gas-phase electron–RuF2 collision process yielding the RuF⁺ fragment ion, a neutral F atom and 2 free electrons / r2SCAN-D4//ωB97X-D3(BJ) (remark: not checked against measurements) / 0 K thermochemical limit for the reaction: 13.60 eV
free-standing (001) slab of monoclinic (P21/c) HfO2 with 6 cation layers, 26 Å² surface cell, 1 H2O added to each of the top and bottom faces / r2SCAN+rVV10 (remark: not checked against measurements) / relative energy ΔE taking the bulk m-phase (P21/c) and isolated H2O at 0 K as zero: 171.7 meV per cation
InGaZnO4 in a low-density amorphous state at 5.24 g/cm³, O atom (bonded to 1 Ga and 2 Zn at 1.81 to 1.95 Å), defect-free, melt-quenched sample 5 / HSE06 on r2SCAN geometries (remark: such values missed their lab check; a learned potential made the glass; the sign means little, as η is near 1) / ¹⁷O C_Q: 4.20 MHz
antipolar Pbca phase of Hf0.5Zr0.5O2 with Ga substituted on 6.25% of the cation sites and 1.56% of the O sites vacant for charge compensation, Hf15Zr15Ga2O63 SQS supercell, one configuration, matched to the polar phase's (001) plane at +2% biaxial strain, own lowest-energy orientation / r²SCAN (remark: not checked against measurements) / theoretical energy gap (counting any defect levels): 4.1 eV
amorphous Ga2O3, Ga atom (neighbours O at 1.83, 1.91, 1.91, 1.92 and 2.15 Å; nearest metal Ga at 2.96 Å; 4.05 Å from the defect) at an O vacancy (charge +1; the missing O was bonded to 3 Ga; nearest metals Ga at 1.7 Å, Ga at 2.0 Å, Ga at 2.3 Å, Ga at 3.1 Å and Ga at 3.2 Å) / r²SCAN (remark: not checked against measurements; a learned potential made the glass; this method's Ga and In couplings were 30 to 70% too small in two measured radicals; the isotropic part lacks core polarization; this form is never the stable one in HSE06) / isotropic component of the ⁶⁹Ga hyperfine coupling tensor: 40.2 MHz / smallest-magnitude principal component of the ⁶⁹Ga HFC tensor: 38.9 MHz / principal ⁶⁹Ga hyperfine coupling constant of intermediate magnitude: 39.0 MHz / principal value of A(⁶⁹Ga) with the largest magnitude: 42.9 MHz
polar orthorhombic ZrO2 with Ce substituting for 25% of the cations, relaxed lattice parameters and positions (zero stress), one Zr24Ce8O64 SQS, no configurational averaging / r2SCAN+rVV10 (remark: the polar phase is strongly distorted) / Ce effective coordination number: 6.9 / mean bond length of cerium atoms: 2.284 Å / Zr effective coordination number: 6.6 / mean bond length of zirconium atoms: 2.153 Å / O effective coordination number: 3.3 / mean bond length of oxygen atoms: 2.177 Å
Ta(NH)I5 adsorbed on the N-terminated (10-11) surface of ε-TaN / rev-vdW-DF2 (remark: a pose with a barely broken bond is lower; some starts fell apart, so it may be short-lived) / N–H bond distance in the adsorbate: 1.06 Å
amorphous SiO2 (4.1 OH/nm²), etch step (*O)2SiF(OH) + HF(g) + HF(g) → (*O)SiF2(OH) + *OH + HF(g) (HF breaking the Si-O back bond, with a second HF as the proton's relay), four-coordinate silicon site, initial bond distances 1.59 Å to fluorine and 1.59, 1.61 and 1.63 Å to oxygen, 1.45 nm² cell / transition-state theory on r2SCAN+rVV10 (remark: this method missed its lab check on barriers; one patch of a glass that a learned potential made; one site of one small amorphous model; the reference surface relaxed to a lower form; the surface is metastable, as it has a lower form) / log10 k_ads→TS (s⁻¹) at 25 °C, adsorbed state as reactant: -0.9 / log10 k_ads→TS (s⁻¹) at 250 °C, adsorbed state as reactant: 4.3 / log10 k_ads→TS (s⁻¹) at 600 °C, adsorbed state as reactant: 7.0